DFT results

r2SCAN on HSE06 geometries predicts that interstitial Ir in wurtzite GaN [P63mc] (charge 0, spin 1/2, about Cs symmetry, nucleus: Ga with 4 N at 1.91 to 1.96 Å, 4.28 Å from the atom with the most spin) (remark: the isotropic part lacks core polarization; in a test radical the isotropic part was over 25% off the all-electron value) has a gallium-69 contact hyperfine constant of -8.44 MHz and a b(⁶⁹Ga) (axial hf term, A∥ = a + 2b) of -0.38 MHz.